rev-vdW-DF2 run on surface reaction Al(CH3)2* + RhCl3* ⟶ Al(CH3)2Cl* + RhCl2* on the Al/Rh-terminated RhAl(110) slab (remark: this method missed its lab check; close to its periodic image, so may depend on the cell's size; no saddle, as the path falls straight to the products) finished: activation energy along the proposed path, from separately adsorbed reactants = 0.03 eV
rev-vdW-DF2 run on reaction HfCp2Cl2* + H* → HfCp2Cl* + HCl* on Si-terminated HfSi(210) (axes b < c < a) (remark: this method missed its lab check; freeing the products takes more than this barrier; no saddle, and the path may rise further; a reactant or product has no intact minimum) finished: activation energy along the proposed path, from separately adsorbed reactants = 1.60 eV
RPBE//rev-vdW-DF2 run on N2H4* + I* -> NH2NH* + HI* on Hf/N-terminated HfN (100) (remark: freeing the products takes more than this barrier; a lower minimum lies just before the saddle; probably too high; no saddle, and the path may rise further; a reactant or product has no intact minimum) finished: activation energy along the proposed path, from separately adsorbed reactants = 1.76 eV